First-principles data

r2SCAN+rVV10 run on Ba2Ru3ZnP4(0 0 1) surface (#129), another cut finished: surface energy = 1.09 J m-2
r2SCAN meta-GGA run on Sc2CF2(0001) surface (#164) finished: surface energy = 0.09 J m-2
r2SCAN+rVV10 run on cubic antiperovskite Ca3SnO(2 1 1) surface finished: surface energy = 1.12 J m-2
r2SCAN meta-GGA run on K7CuSc8Cl16F16 (Fmm2), (001) surface (remark: may be polar) finished: surface energy = 0.30 J m-2
DFT (PBE) run on NbRe (Pm-3m), (111) surface finished: surface energy = 3.23 J m-2
r2SCAN meta-GGA run on Hf3Cu3Sn3Sb(11-20) surface (#161), another cut finished: surface energy = 1.21 J m-2
r2SCAN+rVV10 run on CuAuO3(1 1 0) surface (#9) finished: surface energy = 1.11 J m-2
r2SCAN meta-GGA run on AcPdGe(20-23) surface (#194) finished: surface energy = 1.07 J m-2
r2SCAN meta-GGA run on Lu3Ir(1 0 1) surface (#62) finished: surface energy = 1.33 J m-2
DFT (PBE) run on LaAc3(1 1 1) surface (#221) finished: surface energy = 0.61 J m-2
r2SCAN meta-GGA run on Li4BaNi (P4/nbm), (101) surface, no spin finished: surface energy = 0.27 J m-2
r2SCAN+rVV10 run on BeAlB (F-43m), (110) surface finished: surface energy = 2.07 J m-2
DFT (PBE) run on Ca2Sb(1 0 1) surface (#139) finished: surface energy = 0.59 J m-2
DFT (PBE) run on B2 YIn(1 1 0) surface (#221) finished: surface energy = 0.87 J m-2
r2SCAN meta-GGA run on B2 LiPd(2 1 0) surface finished: surface energy = 1.20 J m-2
r2SCAN meta-GGA run on Au2ZrAl(3 1 1) surface (#225) (remark: perhaps lowered by a distortion) finished: surface energy = 1.33 J m-2
r2SCAN+rVV10 run on L12 LiAl3(1 0 0) surface finished: surface energy = 1.15 J m-2
r2SCAN+rVV10 run on RhSbO4(1 0 0) surface (#109) finished: surface energy = 1.60 J m-2
r2SCAN meta-GGA run on LaRhSb(1 1 0) surface (#216) finished: surface energy = 0.58 J m-2
r2SCAN meta-GGA run on ε-Fe2N-type ditungsten carbide(11-21) surface finished: surface energy = 2.52 J m-2
r2SCAN+rVV10 run on Li2PtGa(3 3 1) surface (#216) finished: surface energy = 1.13 J m-2
DFT (PBE) run on C15 LaRh2(3 3 1) surface (#227) finished: surface energy = 1.47 J m-2
r2SCAN+rVV10 run on Ba5Al4Si4H6(0001) surface (#160) finished: surface energy = 0.46 J m-2
r2SCAN+rVV10 run on NaCaP(1 1 0) surface (#216) finished: surface energy = 0.75 J m-2